First-principles data

Experimentally, BaTiO3 (Pm-3m) has a Young's modulus of 120 GPa (cubic, ceramic, above Tc), a C11 of 214 GPa (cubic), a C12 of 140 GPa (cubic) and a C44 of 108 GPa (cubic, single crystal, paraelectric phase). Experimentally, BaTiO3 (tetragonal, P4mm) has a shear modulus of 67 GPa (polycrystal, 293 K, isotropic average from single-crystal data). Within r2SCAN+rVV10, cubic barium metatitanate is found to have a Hill-averaged shear modulus GH of 122.4 GPa, a modulus of elasticity (Hill average) of 301.2 GPa, a C11 of 326.8 GPa, a C12 of 115.7 GPa and a C44 of 135.2 GPa.
Within SevenNet-0 (machine-learned potential), Br1 P1 Zn2 (P-6m2) is found to have a Hill-averaged shear modulus GH of 16.75 GPa, a modulus of elasticity (Hill average) of 45.54 GPa, a C11 of 71.20 GPa, a C12 of 54.76 GPa, a C13 of 33.95 GPa and a C33 of 99.05 GPa.
Cu1 O1 S1 Sb1 (R3m) was studied in SevenNet-0 (machine-learned potential), where its Hill-averaged shear modulus GH equals 8.28 GPa, its modulus of elasticity (Hill average) equals 23.52 GPa, its C11 equals 132.2 GPa, its C12 equals 123.2 GPa, its C13 equals 8.41 GPa and its C33 equals 40.51 GPa.
Within MACE-MPA-0 (machine-learned potential), Pd4SiGe3 (Pm) is found to have a Hill-averaged shear modulus GH of 43.69 GPa and a modulus of elasticity (Hill average) of 116.4 GPa.
Within rigid-ion Morse (force field), Ge1 O6 Zn2 Zr1 (R3) is found to have a Hill-averaged shear modulus GH of 106.9 GPa, a modulus of elasticity (Hill average) of 275.2 GPa, a C11 of 362.4 GPa, a C12 of 134.3 GPa, a C13 of 145.0 GPa and a C33 of 363.6 GPa.
In8 S1 Se7 (Cm) was studied in MACE-MPA-0+D3(BJ) (machine-learned potential), where its Hill-averaged shear modulus GH equals 14.63 GPa, its modulus of elasticity (Hill average) equals 37.11 GPa and its ν_VRH equals 0.268.
Within DFT-PBE, Al1 In1 O7 Zn4 (P63/mmc) is found to have a Hill-averaged shear modulus GH of 51.46 GPa, a modulus of elasticity (Hill average) of 138.0 GPa, a C11 of 212.7 GPa, a C12 of 113.2 GPa and a C13 of 100.8 GPa.
V2Mo2O11 (R-3m) was studied in MACE-MPA-0+D3(BJ) (machine-learned potential), where its Hill-averaged shear modulus GH equals 28.38 GPa, its modulus of elasticity (Hill average) equals 70.66 GPa, its C11 equals 144.2 GPa, its C12 equals 49.60 GPa, its C13 equals 21.02 GPa and its C33 equals 39.01 GPa.